Compound; Symmetry; Case; Method; Remark; Result
two-atom system of uncharged B and Sb in free space; -; lowest electronic state found, relative to the separated-atom limit; scalar-relativistic r2SCAN; not checked against measurements; "interaction potential at an internuclear distance of 1.5 Å 2.903 eV; interaction potential at an internuclear distance of 1.6 Å 0.622 eV; interaction potential at an internuclear distance of 1.8 Å -1.773 eV; interaction potential at an internuclear distance of 2 Å -2.600 eV"
Al-doped monoclinic HfO2 (P21/c) with Al on 6.25% of cation sites and charge-compensating vacancies on 1.56% of O sites; -; lattice-matched to the polar phase's (111) plane under 0% biaxial strain, own minimum-energy orientation, cation disorder from a single Hf30Al2O63 SQS; DFT-LDA; "not checked against measurements; the monoclinic phase is strongly distorted"; film energy relative to the polar orthorhombic phase (Pca2_1) film 29.9 meV per formula unit
combined attack by HF(aq) and H3O⁺(aq) on the SiON model cluster Si(OSiH3)2(NH2)-NHSiH3 with rupture of the Si–N bond; -; 3 more waters included explicitly, 1 mol dm⁻³ etchant with its components already associated, proceeds associatively; PBE0-D3(BJ)/SMD//B3LYP-D4; this method missed its lab check; "G_rel of the reactant complex (RC) at 25 °C, with the infinitely separated reactants set to zero -14.1 kJ/mol; G_rel of the 1st TS (Si–F formation with 2-fold H transfer, 25 °C, separated reactants as reference) 6.7 kJ/mol; free-energy difference at 25 °C (first intermediate, an adduct, minus separated reactants) -43.8 kJ/mol; Gibbs free energy of the second transition state (H transfer) relative to the separated reactants at 25 °C -30.0 kJ/mol; Gibbs free energy of the second intermediate (adduct) relative to the separated reactants at 25 °C -48.5 kJ/mol; free-energy change at 25 °C on going from the isolated reactants to the third transition state (formation of the Si-O bond) -29.5 kJ/mol"
SiO2 on Si(001) under 1.5% biaxial tension; -; "O atom (bonded to 2 Si at 1.63 to 1.68 Å with an angle of 121°; 3.3 Å from the defect's centre; 0.5 Å into the Si from the interface) at a Si dangling bond (backed by three Si, a model of the Pb1 centre) (charge 0; spin moment 1 μB; 1.1 Å into the Si from the interface) in a stack"; PBEsol ΔSCF on HSE06 geometries; "atoms' shifts narrowly missed their lab check; one small model of the interface; the mean of any spin-split line; includes this model's interface dipole"; O 1s binding energy shift relative to the average inside the defect-free amorphous SiO2 -1.56 eV
wurtzite-structure GaN containing 16.7 at.% zinc and 16.7 at.% zirconium relative to total cations; -; (0001) film, +2% biaxial strain, one Ga32Zn8Zr8N48 SQS; r2SCAN+rVV10; -; "mean atomic charge of Ga from Bader analysis 1.65 e; mean atomic charge of Zn from Bader analysis 1.10 e; mean atomic charge of Zr from Bader analysis 2.31 e; mean atomic charge of N from Bader analysis -1.67 e"
gallium-doped wurtzite Al0.67Sc0.33N (16.7% of cation sites); -; (0001) film, +3% biaxial strain, one Al24Sc16Ga8N48 SQS; r²SCAN; the same calculation in r2SCAN+rVV10 missed its lab check; "ε∞,⊥ 5.24; high-frequency dielectric constant parallel to the c axis 5.51"
amorphous SiO2 with a surface OH density of 4.1 nm⁻²; -; "etch step (*O)2SiF2 + H(g) → (*O)SiF2• + *OH (H• breaking the Si-O back bond, from the O side; once the site has reacted with 1 HF), initial bond lengths of one Si at the site: Si–F 1.57, 1.58 Å and Si–O 1.60, 1.61 Å, 1.61 Å bond cleaved, 1.45 nm² cell"; r2SCAN+rVV10; "this method missed its lab check on barriers; a lower path may exist; one patch of a glass that a learned potential made; one site of one small amorphous model; semilocal DFT tends to lower or remove radicals' barriers; the surface is metastable, as it has a lower form"; "barrier height ΔE‡ above the adsorbed pre-reaction complex 1.39 eV; E(TS) − E(separated reactants) 1.35 eV; reverse barrier height 1.00 eV; overall energy barrier (largest rise from any state to a later one) 1.39 eV"
ionizing electron–C3H6 collision in the gas phase that yields the C2H3 cation, a neutral CH3 fragment and 2 free electrons; -; parent molecule: propene; B2GP-PLYP-D3(BJ)//ωB97X-D3(BJ); this method's mean absolute error is over its lab check's limit; thermodynamic threshold energy at 0 K 12.82 eV
gas-phase reaction Si(nPr)F3 → SiF3 + nPr; -; -; r2SCAN-D4//PBE0-D3(BJ); -; bond dissociation enthalpy at 298 K 378.1 kJ/mol
amorphous indium gallium zinc oxide with an atomic ratio of In:Ga:Zn = 3:1:1; -; "H atom (neighbours In at 1.91 Å (which has 5 O), Ga at 1.95 Å (4 O); nearest O at 1.99 and 2.27 Å) at interstitial H (charge 0; as H on metal; nearest metals In at 1.9 Å, Ga at 2.0 Å, Zn at 2.4 Å, In at 3.5 Å and Zn at 3.6 Å)"; LAK on r2SCAN geometries; "a learned potential made the glass; the structure isn't a minimum in HSE06; this form is never the stable one in HSE06"; "isotropic hyperfine coupling a_iso(¹H) 645 MHz; ¹H hyperfine coupling tensor principal component (smallest in magnitude) 641 MHz; ¹H A-tensor principal value (middle by absolute value) 645 MHz; principal ¹H hyperfine coupling constant of greatest magnitude 650 MHz"
Ag at the Σ9 (114)[1-10] symmetric tilt grain boundary in bcc Mo; -; one solute atom per 0.84 nm²; GGA-PBEsol; only its sign in r2SCAN was checked against measurements; change in Griffith work of interfacial separation per solute atom (Rice-Wang, negative if embrittling), solute at the energetically preferred site on either fracture surface -1.23 eV
Tl3Lu5; P63/mcm, No. 193; structure optimized with r2SCAN; r2SCAN + Boltzmann transport with a constant mean free path; not checked against measurements; "three-axis-averaged transverse orbital Δρ/ρ(0) at Bℓ = 100 T nm (ℓ the mean free path) 4.6 %; three-axis-averaged transverse orbital Δρ/ρ(0) at Bℓ = 1000 T nm (ℓ the mean free path) 110 %; orbital contribution to the longitudinal magnetoresistance at Bλ = 100 T nm, averaged over x, y and z 1.9 %; orbital contribution to the longitudinal magnetoresistance at Bλ = 1000 T nm, averaged over x, y and z 30 %"
N dangling bond (backed by three Ga) with O in place of the N near the interface of Al2SiO5 on GaN(0001); -; d = 1.2 Å into GaN, interface 2: N-polar GaN(000-1)/Al2SiO5; TASK; "one site in one model; the same calculation in HSE06 missed its lab check"; (+1/0) charge transition level above the VBM of GaN 0.20 eV
amorphous In-Ga-Zn oxide (In:Ga:Zn = 5:1:3); -; "hydroxyl's H at interstitial H (charge -1; with two electrons trapped on metals)"; LAK on r2SCAN geometries; "such values missed their lab check, which had only other elements; a learned potential made the glass; most sites may ionize in a larger cell; some sites aren't minima in HSE06; most sites include a lasting rearrangement of the glass; most sites are probably less stable than at charge +1"; "mean magnitude of the ²H quadrupolar coupling constant C_Q over 16 sites 0.199 MHz; minimum magnitude of the ²H quadrupolar coupling constant C_Q over 16 sites 0.060 MHz; maximum magnitude of the ²H quadrupolar coupling constant C_Q over 16 sites 0.275 MHz; spread (1 s.d.) in the absolute value of the nuclear quadrupole coupling constant C_Q of ²H among 16 sites 0.055 MHz; absolute ²H quadrupole coupling constant C_Q, averaged over the 6 sites where the attached O is coordinated by 2 In and 1 Zn 0.208 MHz; size of the quadrupole coupling C_Q of ²H (mean over the 3 sites where its O is bonded to 3 In) 0.224 MHz"
wurtzite-structure GaN containing 12.5 at.% magnesium and 12.5 at.% germanium relative to total cations; -; stress-free, Ga36Mg6Ge6N48 SQS supercell, one configuration; r²SCAN; not checked against measurements; electromechanical coupling coefficient k_t² 1.8 %
aqueous cleavage of the B-O bond of B(OH)2-OSi(OH)3 (a cluster model of borosilicate glass) by HF2⁻ with NH4⁺; -; 3 more waters included explicitly, 1 mol dm⁻³ etchant with its components already associated, proceeds associatively; ωB97M-V/C-PCM//B3LYP-D4; this method missed its lab check; "G_rel of the reactant complex (RC) at 25 °C, with the infinitely separated reactants set to zero 24.8 kJ/mol; Gibbs free energy change at 25 °C from the separated reactants to transition state 1 (B-F bond-forming step) 45.7 kJ/mol; free-energy difference at 25 °C (first intermediate, an adduct, minus separated reactants) 21.6 kJ/mol; relative Gibbs energy of TS2 (2 H transfers, 25 °C, separated reactants = 0) 31.1 kJ/mol; Gibbs free energy of the second intermediate (adduct) relative to the separated reactants at 25 °C 23.8 kJ/mol; Gibbs free energy of TS3 (B-O bond cleavage) relative to the separated reactants at 25 °C 37.3 kJ/mol"